DFT results

DFT (PBEsol) run on TiNbCo4 [F-43m] finished: DOS within ~0.2 eV of E_F = 1.500 states/eV per atom, degree of spin polarisation around E_F = -1.28 %
DFT (PBEsol) run on CuZr [Cm] finished: DOS within ~0.2 eV of E_F = 0.987 states/eV per atom
DFT (PBE) run on Cd5ZnP2BiAs [Amm2] finished: DOS within ~0.2 eV of E_F = 0.106 states/eV per atom
RPBE run on WC-type VN [P-6m2], +3% uniaxial strain along [1-100], other dimensions held finished: DOS within ~0.2 eV of E_F = 0.164 states/eV per atom
DFT (PBE) run on Pt2Cu3 [R-3m], (11-20) biaxial strain, ε = -1% finished: DOS within ~0.2 eV of E_F = 0.481 states/eV per atom, energy relative to the unstrained structure = 3.624 meV/atom
DFT-LDA run on KI3 [I4/mmm] (remark: doubtful: it relaxed to a cell whose proportions differ from the given one's by over 8%) finished: DOS within ~0.2 eV of E_F = 0.588 states/eV per atom
PW91 run on YFe5 [P6/mmm], under biaxial strain of -3% in the (0001) plane, other dimensions fixed finished: DOS within ~0.2 eV of E_F = 0.875 states/eV per atom, degree of spin polarisation around E_F = -3.56 %, largest atomic spin magnetic moment = 1.891 μB
DFT-LDA run on Si3C2Ge [P3m1] finished: DOS within ~0.2 eV of E_F = 0.251 states/eV per atom
rev-vdW-DF2 run on ZrPt2Se6 [P-3m1], (0001) biaxial strain, ε = +1.2% finished: DOS within ~0.2 eV of E_F = 0.169 states/eV per atom, energy relative to the unstrained structure = 3.008 meV/atom, ⟨σ_∥⟩ (tension positive) = 1.833 GPa
SCAN run on GaBPSb [Pmm2] finished: DOS within ~0.2 eV of E_F = 0.298 states/eV per atom, mean Fermi velocity ⟨v_F⟩ = 8.267 10⁵ m/s
r2SCAN+rVV10 run on Ta2WCN2 [Amm2], -1.5% axial strain in the [010] direction finished: DOS within ~0.2 eV of E_F = 0.121 states/eV per atom, energy relative to the unstrained structure = 3.902 meV/atom, stress along the uniaxial loading direction (positive for tension) = -7.211 GPa
TPSS run on TaTi3Si2Ge2 [Pmmm] (remark: doubtful: the average over energy may be far from the value at the Fermi level itself, and can even change the other way) finished: DOS within ~0.2 eV of E_F = 0.605 states/eV per atom
revTPSS run on In5PAs2Sb2 [R3m] (remark: doubtful) finished: DOS within ~0.2 eV of E_F = 0.029 states/eV per atom
DFT (PBEsol) run on Cr2HfTiN4 [P2/m], +1.2% shear strain between [100] and [010] (remark: doubtful) finished: DOS within ~0.2 eV of E_F = 0.254 states/eV per atom, degree of spin polarisation around E_F = -62.81 %, largest atomic spin magnetic moment = 2.520 μB
DFT-LDA run on WVS4, two-dimensional structure, lattice fixed to that of WMoS4 finished: DOS within ~0.2 eV of E_F = 0.499 states/eV per atom
r2SCAN meta-GGA run on NbSnSe4, two-dimensional structure finished: DOS within ~0.2 eV of E_F = 0.409 states/eV per atom
LAK run on Ni4PtGe3 [Pm], on the lattice of Ni4SiGe3 finished: DOS within ~0.2 eV of E_F = 0.529 states/eV per atom
DFT (PBEsol) run on Ta2VTiSi4 [Pmm2], +4.5% [010]/[001] shear strain finished: DOS within ~0.2 eV of E_F = 0.473 states/eV per atom, energy relative to the unstrained structure = 12.31 meV/atom, shear stress τ = 5.928 GPa
DFT (PBEsol) run on MnAuNiIn [F-43m], +2.25% [110]/[001] shear strain finished: DOS within ~0.2 eV of E_F = 0.569 states/eV per atom, mean Fermi velocity ⟨v_F⟩ = 5.748 10⁵ m/s, degree of spin polarisation around E_F = -29.63 %, largest atomic spin magnetic moment = 3.685 μB, energy relative to the unstrained structure = 1.293 meV/atom, shear stress τ = 1.179 GPa
optB88-vdW run on CuAlTe2 [R-3m] finished: DOS within ~0.2 eV of E_F = 0.469 states/eV per atom, mean Fermi velocity ⟨v_F⟩ = 5.365 10⁵ m/s
DFT (PBE) run on Sc2GeSi [Amm2], +1% biaxial strain in the (001) plane, other dimensions held finished: DOS within ~0.2 eV of E_F = 0.515 states/eV per atom, mean Fermi velocity ⟨v_F⟩ = 4.358 10⁵ m/s, energy relative to the unstrained structure = 2.882 meV/atom, ⟨σ_∥⟩ (tension positive) = 2.387 GPa
WC run on FeBrCl [P4/nmm] (remark: doubtful: the result may have an error that comes from the set-up or the analysis) finished: DOS within ~0.2 eV of E_F = 1.778 states/eV per atom, degree of spin polarisation around E_F = -99.05 %
r2SCAN meta-GGA run on Li3Ag3Sn2 [Pmm2], (001) biaxial strain, ε = +1% finished: DOS within ~0.2 eV of E_F = 0.253 states/eV per atom, energy relative to the unstrained structure = 1.016 meV/atom, ⟨σ_∥⟩ (tension positive) = 0.895 GPa
DFT (PBEsol) run on VC [Fm-3m], lattice fixed to that of TiC finished: DOS within ~0.2 eV of E_F = 0.657 states/eV per atom, mean Fermi velocity ⟨v_F⟩ = 4.177 10⁵ m/s